Simulation summary

AM05 gives ordered Sr3Si0.5Ge0.5O (Imm2) an excess enthalpy over a mechanical mixture of Imma Sr3SiO and Imma Sr3GeO of 0.098 meV atom⁻¹.